Calculated properties

1. Cu-Ag-Zn compound CuAgZn2 (space group Fm-3m, no. 225), (210) surface plane: r²SCAN specific surface energy 1.21 J/m²
2. SrAu2GeSe4 (space group I222): QSGW minimum vertical gap E_g,dir in qsGW 2.35 eV
3. Ag5SbS4 (space group Cc), (110) surface: r²SCAN specific surface energy 0.37 J/m²
4. GeSi2O6 (space group C2/c): r²SCAN shear elastic modulus 25 GPa, Young's modulus E 57 GPa
5. Mg4VO5 (space group I4/m): HSE06, on the structure from r²SCAN+U, of the electrons alone, at long wavelengths birefringence magnitude 0.031, optical index n 1.829
6. Ag2ZnSnS4 (space group I-42m): r²SCAN lattice thermal conductivity along the a axis at room temperature from the Boltzmann transport equation with r2SCAN 1.58 W/m·K, phonon thermal conductivity along b at room temperature from r²SCAN Boltzmann transport calculations 1.58 W/m·K, lattice thermal conductivity κ_L in the c direction at room temperature from the phonon BTE with the r2SCAN functional 0.84 W/m·K, cutoff MFP giving half of the total lattice thermal conductivity at room temperature by the BTE with the r2SCAN meta-GGA 7.4 nm, κ_L (avg., isotopically pure, 300 K, r2SCAN-BTE) 1.34 W/m·K, fractional four-phonon contribution to the inverse lifetime of heat-carrying phonons at room temperature from Boltzmann transport theory at the r2SCAN level 31.8 %
7. hafnium tantalum nitride HfTa3N6 (space group P2_1/m, no. 11), (20-1) surface plane: r²SCAN work function Φ 4.00 eV
8. Ag2MgGeS4 (space group Pc, no. 7), temperature: 300: Boltzmann equation in r²SCAN isotropic average of the lattice thermal conductivity tensor at room temperature (Boltzmann transport, r2SCAN meta-GGA) 0.58 W/m·K, lattice contribution to the thermal conductivity along the least conducting axis at room temperature, calculated by solving the BTE with the r²SCAN functional 0.54 W/m·K, κ_ph anisotropy ratio (max/min, 300 K, r2SCAN-BTE) 1.14, mean relative spectral width of the phonon modes at room temperature from Boltzmann transport theory at the r²SCAN level 5.16 %, off-diagonal fraction κ_OD/κ_L at room temperature (BTE, r2SCAN) 28.32 %
9. scandium molybdenum oxide ScMoO4 (space group Pbcn, no. 60): r²SCAN (remark: without LO-TO splitting) maximum zone-center phonon frequency (no LO-TO splitting) 755 1/cm
10. lutetium molybdenum oxide LuMoO4 (space group P2/c, no. 13): r²SCAN0 E(lowest non-FM order) − E(FM) -5.2 meV per magnetic atom
11. HgGa4As4S (space group R3m, no. 160): HSE electron Fermi-surface complexity factor calculated with the HSE06 hybrid functional 0.9, HSE06 electron effective mass along the lightest direction 0.07 mₑ, largest principal electron effective mass (HSE06) 0.07 mₑ, min[E_CB2(k) − E_CB1(k)] for k near the CBM (HSE06) 0.59 eV, assured Fermi surface complexity factor for electrons from HSE06 0.9, assured m*_DOS,e (HSE06) 0.07 mₑ
12. monoclinic Sr2SiO4: r²SCAN static relative permittivity 12.3
13. Mg-Ir-Cu compound Mg2IrCu3 (space group R-3m, no. 166), (01-12) surface plane: r²SCAN specific surface energy 1.56 J/m²
14. magnesium iron chromium oxide MgFeCr4O8 (space group F-43m, no. 216): r²SCAN (remark: the magnetic order is undecided) net spin moment 0.14 μ_B/atom
15. yttrium nickel boride YNi5B2 (space group Immm, no. 71), (130) surface plane, spin-restricted: r²SCAN specific surface energy 2.15 J/m²
16. rubidium strontium tantalum sulfide RbSrTaS4 (space group Pnma, no. 62): r²SCAN+rVV10 volumetric mass density 4.16 g/cm³, formation energy with respect to competing phases -8 meV atom⁻¹, cohesive energy (E_coh) 5.02 eV per atom